Crystal, Space group, Theory, Spectral extent of optical hyperbolicity [eV], avg. Im ε_inter for λ from 800 to 2500 nm
zirconium copper oxide Zr3CuO, "Cmcm, no. 63", r²SCAN, 0.00, 29
lanthanum nickel gallium nitride LaNi2GaN, "Cmcm, no. 63", r²SCAN, 0.00, 31
intermetallic Sc5ZrAg4, "P4/mmm, no. 123", r²SCAN, 0.00, 30
Cu5AgAl6, P2/m, r²SCAN, 0.00, 45
intermetallic La2RhZnIn, "P21/m, no. 11", r²SCAN, 0.00, 40
intermetallic ScRhPtIn, "I-4m2, no. 119", r²SCAN, 0.00, 23
Pt2AuIn4, R-3m, r²SCAN, 0.00, 34
vanadium phosphide V12P7, "P-6, no. 174", r²SCAN, 0.00, 58
cesium copper protactinium sulfide CsCuPaS4, "P21/m, no. 11", r2SCAN+rVV10, 0.63, 1.8
intermetallic Ca4AgAu3, "I4/mmm, no. 139", r²SCAN, 0.00, 4.5
strontium rhodium boride Sr2Rh5B4, "Fmmm, no. 69", r²SCAN, 0.00, 22
intermetallic V5W2Al, "I4/mmm, no. 139", r²SCAN, 0.00, 51
titanium gold gallium nitride Ti4AuGaN2, "P-6m2, no. 187", r²SCAN, 0.00, 46
lanthanum bismuth selenide La2BiSe, "R-3m, no. 166", r2SCAN+rVV10, 0.00, 5.9
intermetallic La3Ru2Ga3, "C2/m, no. 12", r²SCAN, 0.00, 39
intermetallic HfPd2Zn2, "C2/c, no. 15", r²SCAN, 0.00, 38